Task: estimate the HSE06 hybrid DFT result for a regular silicon-silicon bond near the interface of SiO2 with (001) silicon (structural model 3) (1.6 Å deep in the Si from interface 1, site with 1 O and 3 Si bonds) (remark: one site in one model; one charge is only metastable; this method missed its lab check).
Answer: energy of the +2/+1 charge transition level above the valence-band maximum of silicon -0.11 eV, thermodynamic transition level (+2/+1), energy below the conduction band minimum of Si 1.24 eV, E_t − E_v (+2/+1), a-SiO2 3.31 eV, conduction band minimum of amorphous SiO2 minus the (+2/+1) charge transition level 4.16 eV, energy of the +2/0 charge transition level above the valence-band maximum of silicon -0.56 eV and thermodynamic transition level (+2/0), energy below the conduction band minimum of Si 1.68 eV